crystal, case, method, remark, result
a free-standing (-101) film of 8 cation layers cut from monoclinic (P21/c) ZrO2, with 3 H2O taken up on each face per 35 Å² cell, PBEsol on r²SCAN+rVV10 geometries, not checked against measurements, energy with respect to the bulk monoclinic (P21/c) phase and isolated H2O at 0 K -100.6 meV per cation
"freestanding (110)-oriented HfO2 thin film 8 cation layers thick, cut from the ferroelectric orthorhombic Pca2_1 phase", "polar axis c, with 2 H2O taken up on each face per 36 Å² cell", PBEsol on r²SCAN+rVV10 geometries, not checked against measurements, energy with respect to the bulk monoclinic (P21/c) phase and isolated H2O at 0 K 81.5 meV per cation; E_rel of the parent crystal (reference: bulk monoclinic P21/c) 60.0 meV per cation
unsupported 8-cation-layer Hf0.5Zr0.5O2 (011) slab cleaved from the monoclinic P21/c phase, "Hf and Zr in alternate planes, with 5 H2O taken up on each face per 38 Å² cell", one-shot HSE06 on r²SCAN+rVV10 orbitals and geometries, not checked against measurements, energy with respect to the bulk monoclinic (P21/c) phase and isolated H2O at 0 K -172.9 meV per cation